First-principles data

Within r2SCAN+D3(BJ), alpha-beryllium chloride (space group Ibam) is found to have an E_form of -1.6 eV/atom. As measured, it has a formation enthalpy of -489.9 kJ/mol (α', 298 K).

Within DFT-PBEsol, SrIn₄ (space group I4/mmm) is found to have an E_form of -0.3 eV/atom.

Within LAK, CuPt-ordered Ga2SbAs (space group R3m) (remark: doubtful: it includes the strain energy of another functional's geometry) is found to have an E_form of -0.3 eV/atom.

Within DFT-PBE, Fe5NiTe6 (space group P-3m1) is found to have an E_form of 0.0 eV/atom.

Within SevenNet-l3i5 (machine-learned potential), Cu3ZnO4 (space group Pm-3m) is found to have an E_form of -0.6 eV/atom.

BaSrHf₂S₆ (space group P-6m2) was studied in LAK (remark: doubtful: it includes the strain energy of another functional's geometry), where its E_form equals -2.0 eV/atom.

Within DFT-PBE, PdGe2 (space group I4/mcm) (remark: doubtful: it includes the strain energy of another functional's geometry) is found to have an E_form of -0.2 eV/atom.

Within r2SCAN+D3(BJ), Ag2Pb (space group Fm-3m) (remark: doubtful: it includes the strain energy of another functional's geometry) is found to have an E_form of 0.3 eV/atom.